Computed values

Ru-Ni-Ag-Al compound RuNi2AgAl4 in R-3m, rhombohedral by SCAN (remark: doubtful: it includes the strain energy of another functional's geometry) => formation energy -0.61 eV per atom